| Formula | Space group | Method | Reflectivity (450 nm) [%] | Reflectivity (550 nm) [%] | Reflectivity (633 nm) [%] | Reflectivity (650 nm) [%] |
|---|---|---|---|---|---|---|
| tetragonal Al5MnSc | P4/mmm | r2SCAN meta-GGA | 56 | 52 | 55 | 56 |
| HfPd8In2 | C2/m | r2SCAN meta-GGA | 54 | 54 | 57 | 57 |
| tetragonal Al4Ta2Y | I4/mmm | r2SCAN meta-GGA | 56 | 51 | 50 | 49 |
| hexagonal PtRh3Ru3 | P6_3/m | r2SCAN meta-GGA | 72 | 74 | 72 | 72 |
| orthorhombic AlGaZn2Sr | Imm2 | r2SCAN meta-GGA | 57 | 56 | 48 | 46 |
| tetragonal Ag4Mg5 | I4/mmm | r2SCAN meta-GGA | 77 | 70 | 67 | 67 |
| Ti2PdCu3Al2 | P-4m2 | r2SCAN meta-GGA | 39 | 40 | 44 | 45 |
| monoclinic SnLa4As2Te | P2/m | r2SCAN+rVV10 | 34 | 34 | 32 | 32 |
| La3GeTe2 | Immm | r2SCAN+rVV10 | 31 | 32 | 30 | 30 |
| orthorhombic Zn2Au4Sc3 | Amm2 | r2SCAN meta-GGA | 50 | 56 | 60 | 60 |
| hexagonal Zr4SbAsP2 | P-6m2 | r2SCAN meta-GGA | 46 | 48 | 48 | 48 |
| trigonal La3GeS2 | P-3m1 | r2SCAN+rVV10 | 29 | 27 | 30 | 30 |
| orthorhombic GaPd6La2B | Pmmn | r2SCAN meta-GGA | 45 | 48 | 50 | 50 |
| Sr2Pt4InSn3 | P-4m2 | r2SCAN meta-GGA | 51 | 65 | 59 | 59 |
| tetragonal Cu6SrAs4 | I4/mmm | r2SCAN meta-GGA | 37 | 34 | 43 | 43 |
| hexagonal Rh3Ho5 | P6_3/mcm | r2SCAN meta-GGA | 50 | 52 | 55 | 56 |
| monoclinic AuCa2As2 | C2/m | r2SCAN meta-GGA | 43 | 38 | 42 | 43 |
| Ba2Pt4SnAs3 | P-4m2 | r2SCAN meta-GGA | 37 | 49 | 49 | 50 |
| Sc4Pd3Ag | P4/mmm | r2SCAN meta-GGA | 22 | 39 | 58 | 60 |
| inverse perovskite PbBa3O | - | r2SCAN+rVV10 | 34 | 41 | 41 | 40 |
| cubic FeMnSb | F-43m | r2SCAN meta-GGA | 42 | 41 | 41 | 41 |
| orthorhombic Ga4Pt4Mg3 | Immm | r2SCAN meta-GGA | 55 | 62 | 68 | 69 |
| rhombohedral PtNiTe2 | R3m | r2SCAN+rVV10 | 46 | 59 | 66 | 67 |
| triclinic GaSr | P-1 | r2SCAN meta-GGA | 49 | 53 | 52 | 52 |
| orthorhombic IrYH5 | Immm | r2SCAN meta-GGA | 21 | 34 | 39 | 39 |
| monoclinic Nb2Se3 | C2/m | r2SCAN+rVV10 | 30 | 35 | 41 | 41 |
| orthorhombic AgY2 | Cmcm | r2SCAN meta-GGA | 52 | 52 | 51 | 51 |
| Y5Ru2Rh | I4/mcm | r2SCAN meta-GGA | 56 | 53 | 55 | 55 |
| Ti6Ir7Al16 | Fm-3m | r2SCAN meta-GGA | 48 | 61 | 59 | 59 |
| tetragonal BiIn7Cs2 | P-4m2 | r2SCAN meta-GGA | 49 | 52 | 59 | 58 |
| monoclinic La4SbAsS2 | P2/m | r2SCAN+rVV10 | 30 | 27 | 24 | 23 |
| orthorhombic RhMo2Nb3 | Cmmm | r2SCAN meta-GGA | 59 | 66 | 70 | 71 |